## Co<sub>2</sub>Ni<sub>9</sub>As (P4/mmm), (001) biaxial strain, ε = -1.6%
r2SCAN results
density of states within about 0.4 eV of the Fermi level: 0.945 states/eV per atom
spin polarisation near the Fermi level: -65.50 %
largest spin moment on one atom: 2.015 μB

## SnSeS (P4/mbm), in the PbSeS lattice
LAK results
density of states within about 0.4 eV of the Fermi level: 0.037 states/eV per atom

## Co2PtPd (P4/mmm), spins alternating (100) planes
r2SCAN results
density of states within about 0.4 eV of the Fermi level: 0.747 states/eV per atom
largest spin moment on one atom: 2.193 μB

## YFeCd<sub>5</sub> (P4/mmm)
HSE12 results
remark: not the ground state; doubtful: the run may have ended in a false, metastable or unconverged electronic or spin state
density of states within about 0.4 eV of the Fermi level: 0.446 states/eV per atom
largest spin moment on one atom: 3.467 μB